Simulation summary

crystal, case, functional, remark, "N 1s core-level shift (CLS) vs. gas-phase CpZr(NMe2)3 N bonded to 2 C and Zr, mean of 3 alike atoms [eV]"
amorphous SiO2 with 4.1 OH per nm², "N atom (in C11H24N3Zr; bonded to H, 2 C and Zr; donating an H bond to O) of reacted ZrCp(NMe2)3 (turned into C11H24N3Zr (with H from the slab, on O)), coverage 0.69 per nm²", PBEsol ΔSCF on r2SCAN+rVV10 geometries, "not checked against measurements; one small patch, and a learned potential made the glass; the surface is metastable, as it has a lower form; other products may be lower", 1.83